Ga/F co-doped CaTiO3 perovskite (1 Ga replacing Ti and 1 F replacing O per 8 f.u.), lowest-energy configuration found, zero stress, space group P1, pseudocubic axes a ≤ b ≤ c, single-domain response at 0 K and constant strain / DFT (PBEsol) (remark: the same calculation in r2SCAN+rVV10 missed its lab check; functionals disagree on how polar it is; the cell is polar, so this may be a frozen ferroelectric's response; r2SCAN+rVV10 overestimates undoped CaTiO3's permittivity) / ε_r along b between E = −1 and +1 MV/cm 135 / polarization change ΔP along b under a field of 1 MV/cm applied in the stiffer sense 8.65 μC cm⁻² / ESD at 1 MV/cm along b (stiffer bias polarity) 3.71 J/cm³ / electric-field-induced polarisation under 1 MV/cm in the more polarisable sense of the b axis 15.09 μC cm⁻² / stored energy density at 1 MV/cm along the b axis for the softer field polarity 5.95 J/cm³
amorphous oxide with a metal composition of In:Ga:Zn = 5:1:3, O atom (bonded to 2 In, 1 Ga and 1 Zn; 3.62 Å from the defect) at interstitial H (charge -1; as a hydroxyl; nearest metals Ga at 2.4 Å, Ga at 2.5 Å, In at 2.6 Å, Zn at 3.0 Å and In at 3.1 Å) / r2SCAN meta-GGA (remark: not checked against measurements; a learned potential made the glass; it may ionize in a larger cell; metals trap two of the electrons, and in HSE06 such forms are almost never as stable as charge +1; includes a lasting rearrangement of the glass; without the cell's charged background, about 0.2 eV higher per unit of positive charge; with the core hole its sign may differ) / initial-state oxygen 1s core-electron binding energy minus its mean value in the film without defects 0.15 eV / O 1s BE shift (initial state only, same atom, defective minus pristine) 0.18 eV